DFT results

As measured, C (diamond, Fd-3m) has a thermal conductivity of 19.5 W/(cm K) (300 K). As measured, C (graphite, P63/mmc) has a thermal conductivity of 2000 W/(m K) (in the basal plane, 300 K) and a thermal conductivity of 5.7 W/(m K) (along c, 300 K, pyrolytic). We ran GGA-PBEsol on lonsdaleite (C) (P63/mmc, hexagonal) and found that its lowest optical phonon at the zone centre (negative if imaginary) is 523.1 cm⁻¹, its mean lattice thermal conductivity at 300 K is 1798 W/(m K), its lattice thermal conductivity across the c axis at 300 K is 1844 W/(m K), its lattice thermal conductivity along the c axis at 300 K is 1705 W/(m K) and its mean lattice thermal conductivity at 300 K with a single isotope of each element is 2288 W/(m K).

When rhombohedral Pb1 Se1 Te1 Zn1 (R3m, rhombohedral) (keeping the HgZnSeTe lattice) is calculated with GGA-PBEsol, the lowest optical phonon at the zone centre (negative if imaginary) is -42.89 cm⁻¹.

We ran GGA-PBEsol on monoclinic In1 K1 S1 (P21/m, monoclinic) and found that its lowest optical phonon at the zone centre (negative if imaginary) is 52.88 cm⁻¹.

We ran GGA-PBEsol on rhombohedral Ga2 In5 P3 Sb4 (R3m, rhombohedral) (remark: metallic, and in good metals electrons carry most of the heat; the lattice part leaves out scattering by electrons, so may be too high) and found that its lowest optical phonon at the zone centre (negative if imaginary) is 22.05 cm⁻¹, its mean lattice thermal conductivity at 300 K is 3.913 W/(m K), its lattice thermal conductivity along the c axis at 300 K is 3.211 W/(m K) and its mean lattice thermal conductivity at 300 K with a single isotope of each element is 3.925 W/(m K).

We ran GGA-PBEsol on Sn5Se7 (C2/m) and found that its lowest optical phonon at the zone centre (negative if imaginary) is 23.39 cm⁻¹.

We ran GGA-PBEsol on orthorhombic Co1 Nb4 (Fmmm, orthorhombic) and found that its lowest optical phonon at the zone centre (negative if imaginary) is 81.81 cm⁻¹.

We ran HISS on L12 Ni3Co (Pm-3m, cubic) and found that its lowest optical phonon at the zone centre (negative if imaginary) is 219.4 cm⁻¹.

We ran r2SCAN+D3(BJ) on NO2 (P-1) (at 8 GPa) and found that its lowest optical phonon at the zone centre (negative if imaginary) is 143.2 cm⁻¹.